Within r2SCAN meta-GGA, Zr2TaNbGe2 [Immm] is found to have a plasma frequency ω_p of 4.36 eV, a root mean square (RMS) electron velocity on the Fermi surface of 5.63 ×10⁵ m/s, a figure of merit ρ_0λ of 15.5 ×10⁻¹⁶ Ω m², a lowest free-carrier plasma energy of 3.48 eV, a maximum plasma frequency of 4.77 eV and a resistivity scaling figure of merit ρλ for the best axis of 13.7 ×10⁻¹⁶ Ω m².
monoclinic La5Sn2O12 [#12] was studied in r2SCAN meta-GGA, where its plasma frequency ω_p equals 0.62 eV, its root mean square (RMS) electron velocity on the Fermi surface equals 0.65 ×10⁵ m/s, its figure of merit ρ_0λ equals 94.0 ×10⁻¹⁶ Ω m², its lowest free-carrier plasma energy equals 0.48 eV, its maximum plasma frequency equals 0.73 eV and its resistivity scaling figure of merit ρλ for the best axis equals 73.0 ×10⁻¹⁶ Ω m².
YCuZn11 [C2/m] was studied in r2SCAN meta-GGA, where its plasma frequency ω_p equals 5.73 eV, its root mean square (RMS) electron velocity on the Fermi surface equals 8.94 ×10⁵ m/s, its figure of merit ρ_0λ equals 14.1 ×10⁻¹⁶ Ω m², its lowest free-carrier plasma energy equals 5.12 eV, its maximum plasma frequency equals 6.77 eV and its resistivity scaling figure of merit ρλ for the best axis equals 10.8 ×10⁻¹⁶ Ω m².
Within r2SCAN meta-GGA, orthorhombic Nb2RhIr3 [#65] is found to have a plasma frequency ω_p of 4.05 eV, a root mean square (RMS) electron velocity on the Fermi surface of 4.36 ×10⁵ m/s, a figure of merit ρ_0λ of 14.6 ×10⁻¹⁶ Ω m², a lowest free-carrier plasma energy of 3.07 eV, a maximum plasma frequency of 4.96 eV and a resistivity scaling figure of merit ρλ for the best axis of 9.72 ×10⁻¹⁶ Ω m².
Within r2SCAN meta-GGA, tetragonal ScNi2Ga2 [#139] is found to have a plasma frequency ω_p of 4.49 eV, a root mean square (RMS) electron velocity on the Fermi surface of 4.39 ×10⁵ m/s, a figure of merit ρ_0λ of 11.4 ×10⁻¹⁶ Ω m², a lowest free-carrier plasma energy of 3.56 eV, a maximum plasma frequency of 4.88 eV and a resistivity scaling figure of merit ρλ for the best axis of 9.49 ×10⁻¹⁶ Ω m².
BaAuP [P63/mmc] was studied in r2SCAN+rVV10, where its plasma frequency ω_p equals 1.10 eV, its root mean square (RMS) electron velocity on the Fermi surface equals 3.90 ×10⁵ m/s, its figure of merit ρ_0λ equals 167 ×10⁻¹⁶ Ω m², its lowest free-carrier plasma energy equals 0.69 eV, its maximum plasma frequency equals 1.26 eV and its resistivity scaling figure of merit ρλ for the best axis equals 136 ×10⁻¹⁶ Ω m².
tetragonal SrNi6As2 [#123] was studied in r2SCAN meta-GGA, where its plasma frequency ω_p equals 3.27 eV, its root mean square (RMS) electron velocity on the Fermi surface equals 2.93 ×10⁵ m/s, its figure of merit ρ_0λ equals 15.5 ×10⁻¹⁶ Ω m², its lowest free-carrier plasma energy equals 2.71 eV, its maximum plasma frequency equals 3.52 eV and its resistivity scaling figure of merit ρλ for the best axis equals 13.1 ×10⁻¹⁶ Ω m².
hexagonal La3Pt2AgIn3 [#189] was studied in r2SCAN meta-GGA, where its plasma frequency ω_p equals 3.32 eV, its root mean square (RMS) electron velocity on the Fermi surface equals 4.74 ×10⁵ m/s, its figure of merit ρ_0λ equals 23.3 ×10⁻¹⁶ Ω m², its lowest free-carrier plasma energy equals 2.23 eV, its maximum plasma frequency equals 4.81 eV and its resistivity scaling figure of merit ρλ for the best axis equals 11.5 ×10⁻¹⁶ Ω m².
Within r2SCAN meta-GGA, cubic Mn3Al [#225] is found to have a plasma frequency ω_p of 4.40 eV, a root mean square (RMS) electron velocity on the Fermi surface of 3.94 ×10⁵ m/s, a figure of merit ρ_0λ of 10.6 ×10⁻¹⁶ Ω m² and a degree of transport spin polarisation of 13 %.
monoclinic Y2In2Ga [#12] was studied in r2SCAN meta-GGA, where its plasma frequency ω_p equals 3.05 eV, its root mean square (RMS) electron velocity on the Fermi surface equals 3.80 ×10⁵ m/s, its figure of merit ρ_0λ equals 21.4 ×10⁻¹⁶ Ω m², its lowest free-carrier plasma energy equals 2.79 eV, its maximum plasma frequency equals 3.50 eV and its resistivity scaling figure of merit ρλ for the best axis equals 15.7 ×10⁻¹⁶ Ω m².
Within r2SCAN meta-GGA, monoclinic Pd3Pt2Sb2 [#12] is found to have a plasma frequency ω_p of 4.83 eV, a root mean square (RMS) electron velocity on the Fermi surface of 6.27 ×10⁵ m/s, a figure of merit ρ_0λ of 14.2 ×10⁻¹⁶ Ω m², a lowest free-carrier plasma energy of 3.84 eV, a maximum plasma frequency of 5.92 eV and a resistivity scaling figure of merit ρλ for the best axis of 10.1 ×10⁻¹⁶ Ω m².
orthorhombic Sc6Pd5Zn [#65] was studied in r2SCAN meta-GGA, where its plasma frequency ω_p equals 5.16 eV, its root mean square (RMS) electron velocity on the Fermi surface equals 5.48 ×10⁵ m/s, its figure of merit ρ_0λ equals 10.6 ×10⁻¹⁶ Ω m², its lowest free-carrier plasma energy equals 5.00 eV, its maximum plasma frequency equals 5.31 eV and its resistivity scaling figure of merit ρλ for the best axis equals 9.98 ×10⁻¹⁶ Ω m².
Within r2SCAN meta-GGA, rhombohedral CaY2Pt9 [#166] is found to have a plasma frequency ω_p of 3.67 eV, a root mean square (RMS) electron velocity on the Fermi surface of 3.63 ×10⁵ m/s, a figure of merit ρ_0λ of 14.3 ×10⁻¹⁶ Ω m², a lowest free-carrier plasma energy of 2.90 eV, a maximum plasma frequency of 4.00 eV and a resistivity scaling figure of merit ρλ for the best axis of 12.5 ×10⁻¹⁶ Ω m².
Within r2SCAN meta-GGA, monoclinic Ni8SiB2 [#12] is found to have a plasma frequency ω_p of 3.58 eV, a root mean square (RMS) electron velocity on the Fermi surface of 2.95 ×10⁵ m/s, a figure of merit ρ_0λ of 12.1 ×10⁻¹⁶ Ω m², a lowest free-carrier plasma energy of 3.35 eV, a maximum plasma frequency of 3.89 eV and a resistivity scaling figure of merit ρλ for the best axis of 10.6 ×10⁻¹⁶ Ω m².
Within r2SCAN meta-GGA, monoclinic Pd4Pt3Zn [#12] is found to have a plasma frequency ω_p of 3.72 eV, a root mean square (RMS) electron velocity on the Fermi surface of 2.44 ×10⁵ m/s, a figure of merit ρ_0λ of 10.7 ×10⁻¹⁶ Ω m², a lowest free-carrier plasma energy of 3.39 eV, a maximum plasma frequency of 3.90 eV and a resistivity scaling figure of merit ρλ for the best axis of 9.70 ×10⁻¹⁶ Ω m².
Within r2SCAN meta-GGA, RhGaAl4 [I41/amd] is found to have a plasma frequency ω_p of 5.54 eV, a root mean square (RMS) electron velocity on the Fermi surface of 8.37 ×10⁵ m/s, a figure of merit ρ_0λ of 14.5 ×10⁻¹⁶ Ω m², a lowest free-carrier plasma energy of 5.44 eV, a maximum plasma frequency of 5.74 eV and a resistivity scaling figure of merit ρλ for the best axis of 13.8 ×10⁻¹⁶ Ω m².
Within r2SCAN meta-GGA, tetragonal Sr2AuZn4Ga3 [#115] is found to have a plasma frequency ω_p of 5.18 eV, a root mean square (RMS) electron velocity on the Fermi surface of 6.77 ×10⁵ m/s, a figure of merit ρ_0λ of 14.0 ×10⁻¹⁶ Ω m², a lowest free-carrier plasma energy of 4.16 eV, a maximum plasma frequency of 5.62 eV and a resistivity scaling figure of merit ρλ for the best axis of 11.8 ×10⁻¹⁶ Ω m².
monoclinic Ni2Pt [#12] was studied in r2SCAN meta-GGA, where its plasma frequency ω_p equals 5.92 eV, its root mean square (RMS) electron velocity on the Fermi surface equals 3.76 ×10⁵ m/s, its figure of merit ρ_0λ equals 7.11 ×10⁻¹⁶ Ω m², its lowest free-carrier plasma energy equals 5.29 eV, its maximum plasma frequency equals 6.56 eV and its resistivity scaling figure of merit ρλ for the best axis equals 5.84 ×10⁻¹⁶ Ω m².
Within r2SCAN meta-GGA, Sc6Pt2C [P21/c] is found to have a plasma frequency ω_p of 1.70 eV, a root mean square (RMS) electron velocity on the Fermi surface of 1.58 ×10⁵ m/s, a figure of merit ρ_0λ of 29.1 ×10⁻¹⁶ Ω m², a lowest free-carrier plasma energy of 1.38 eV, a maximum plasma frequency of 1.89 eV and a resistivity scaling figure of merit ρλ for the best axis of 23.6 ×10⁻¹⁶ Ω m².
Within r2SCAN meta-GGA, Y2Pd3CuGa4 [P-4m2] is found to have a plasma frequency ω_p of 5.26 eV, a root mean square (RMS) electron velocity on the Fermi surface of 5.56 ×10⁵ m/s, a figure of merit ρ_0λ of 10.7 ×10⁻¹⁶ Ω m², a lowest free-carrier plasma energy of 4.13 eV, a maximum plasma frequency of 5.74 eV and a resistivity scaling figure of merit ρλ for the best axis of 9.16 ×10⁻¹⁶ Ω m².
rhombohedral YZr3Al8 [#160] was studied in r2SCAN meta-GGA, where its plasma frequency ω_p equals 2.07 eV, its root mean square (RMS) electron velocity on the Fermi surface equals 2.56 ×10⁵ m/s, its figure of merit ρ_0λ equals 33.4 ×10⁻¹⁶ Ω m², its lowest free-carrier plasma energy equals 2.07 eV, its maximum plasma frequency equals 2.08 eV and its resistivity scaling figure of merit ρλ for the best axis equals 33.0 ×10⁻¹⁶ Ω m².
Within r2SCAN meta-GGA, hexagonal Co2TiSn [#194] is found to have a plasma frequency ω_p of 1.84 eV, a root mean square (RMS) electron velocity on the Fermi surface of 3.02 ×10⁵ m/s, a figure of merit ρ_0λ of 46.0 ×10⁻¹⁶ Ω m², a lowest free-carrier plasma energy of 1.71 eV, a maximum plasma frequency of 2.08 eV and a resistivity scaling figure of merit ρλ for the best axis of 37.4 ×10⁻¹⁶ Ω m².
Within r2SCAN meta-GGA, tetragonal YUPt6 [#123] is found to have a plasma frequency ω_p of 3.33 eV, a root mean square (RMS) electron velocity on the Fermi surface of 3.32 ×10⁵ m/s, a figure of merit ρ_0λ of 21.0 ×10⁻¹⁶ Ω m², a lowest free-carrier plasma energy of 3.20 eV, a maximum plasma frequency of 3.39 eV and a resistivity scaling figure of merit ρλ for the best axis of 18.4 ×10⁻¹⁶ Ω m².
Within r2SCAN meta-GGA, Lu4Ir7Ge6 [Im-3m] is found to have a plasma frequency ω_p of 2.67 eV, a root mean square (RMS) electron velocity on the Fermi surface of 3.90 ×10⁵ m/s and a figure of merit ρ_0λ of 28.9 ×10⁻¹⁶ Ω m².